Simulation summary

With rev-vdW-DF2, we obtain for Cu(P(CH3)3) adsorbed on Al-terminated θ-CuAl2(001) precovered with 10.9 Al per nm² (1.83 nm² surface supercell) a nearest-neighbour Cu_ads–Al_surf distance of 2.48 angstrom, an intra-adsorbate Cu–P bond length of 2.27 angstrom and an intra-adsorbate C–P bond length of 1.83 angstrom.